Computed values

Crystal  Case  Method  Remark  E$_f$ (vs. Ni(s), CH$_4$(g), NH$_3$(g), H$_2$(g)) [eV]  Adsorption energy penalty vs. the clean surface (positive = weaker binding) [eV]
Ni(tmeda) adsorbed on Si-terminated NiSi2(111) precovered with 15.6 Ni per nm²  1.15 nm² cell, tmeda: tetramethylethylenediamine  optB88-vdW//rev-vdW-DF2  the same calculation in rev-vdW-DF2 missed its lab check on clean surfaces  4.09  0.31